Computed values

Crystal, Space group, Case, Method, Remark, Result
V₅Ge, "Cmmm, #65", "(100) biaxial strain, ε = +0.75%", DFT-r2SCAN, -, mean atomic volume 13.4 Å³/atom
stannite-type CZTS, -, +0.75% uniaxial strain parallel to [110], DFT (LDA), doubtful: the gap is so narrow that the bands may be crossed or inverted, theoretical band gap E_g 0.12 eV
Zr₂NiS₄, "Cm, #8", -4.5% uniaxial strain parallel to [010], DFT-PBEsol, -, mean atomic volume 18.1 Å³/atom
CaBiSeS, R3m, -, DFT-PBEsol, -, electronic DOS in a window of about ±0.2 eV centered on the Fermi energy 0.562 states/eV per atom; mean Fermi velocity ⟨v_F⟩ 4.244 10⁵ m/s